DFT results

## MnFeGa (I4mm)
DFT (PBEsol) results
minimum optical phonon frequency ω_min at the Γ point (imaginary modes negative): 173.0 cm^-1

## Au2Cu13 (P-1)
PET-OMAD-S (machine-learned potential) results
minimum optical phonon frequency ω_min at the Γ point (imaginary modes negative): 79.39 cm^-1

## Pd5Se (C2/m)
DFT (PBEsol) results
minimum optical phonon frequency ω_min at the Γ point (imaginary modes negative): 39.38 cm^-1

## TiCrN (P4/nmm)
PET-OMat-S (machine-learned potential) results
minimum optical phonon frequency ω_min at the Γ point (imaginary modes negative): 177.2 cm^-1

## NaSrBi (P-62m)
DFT (PBEsol) results
minimum optical phonon frequency ω_min at the Γ point (imaginary modes negative): 56.87 cm^-1

## Mg4YPt5 (P4/mmm)
MACE-MPA-0 (machine-learned potential) results
minimum optical phonon frequency ω_min at the Γ point (imaginary modes negative): 46.63 cm^-1

## Sn6S2SeTe3 (C2/m)
SevenNet-0 (machine-learned potential) results
minimum optical phonon frequency ω_min at the Γ point (imaginary modes negative): -69.12 cm^-1

## ScPdCuSn (F-43m)
DFT (PBEsol) results
minimum optical phonon frequency ω_min at the Γ point (imaginary modes negative): 99.48 cm^-1